Simulation summary

A P substitutional on Se (site 1 of 3) in Hg$_2$Cd$_4$S$_3$Se$_3$ [Pmm2] (1/6 substitution) was studied in PBEsol, where its substitution energy equals 2.0 eV. Fe substituting for Pt in YbPt3 [Pm-3m] (1 in 24) was studied in PBEsol (remark: doubtful: the reference from which the result counts may be unsound), where its substitution energy equals 0.6 eV. Within PET-MAD-S 1.6 (machine-learned potential), a Li substitutional on Si in Hf$_3$Si$_2$ [P4/mbm] (1/12 substitution) is found to have a substitution energy of 3.0 eV. A Mn substitutional on Cd in Cd$_2$GeAs$_4$ [Pnma] (1/8 substitution) was studied in r²SCAN+rVV10, where its substitution energy equals -0.2 eV. Within GAM, a Cl substitutional on F (next to 1 Zn) in ZnFr$_2$F$_4$ [I4/mmm] (1/20 substitution) (remark: doubtful: it includes the strain energy of another functional's geometry) is found to have a substitution energy of 2.1 eV. Within HSE06, a P substitutional on Ge (site 6 of 6) in SnSi$_6$CGe$_6$ [Cm] (1/18 substitution) is found to have a substitution energy of -0.4 eV. A Te substitutional on Br in a sheet of Sr$_2$SeBr$_2$ (1/14 substitution) was studied in HSE06, where its substitution energy equals 3.1 eV. Within vdW-DF-cx, a Cu substitutional on Ni in O1-NiO$_2$ (1/9 substitution) (remark: doubtful: it includes the strain energy of another functional's geometry) is found to have a substitution energy of 2.0 eV. Within MS0, a Sb substitutional on Se (site 1 of 4) in Sn$_3$HfSe$_8$ [P-1] (1/16 substitution) (remark: doubtful: it includes the strain energy of another functional's geometry) is found to have a substitution energy of 1.6 eV. Within PET-OMat-S (machine-learned potential), a Cu substitutional on Ni in In$_2$NiTe$_4$ [I-4] (1/5 substitution) is found to have a substitution energy of -0.3 eV. Within PBEsol, Ag substituting for Pb (8-fold site) in PbZrO3 [Pbam] (1 in 8) is found to have a substitution energy of 3.2 eV. A Ti substitutional on Ru (site 2 of 2) in 6H-RuBaO$_3$ [P6$_3$/mmc] (1/6 substitution) was studied in PBEsol, where its substitution energy equals -6.7 eV.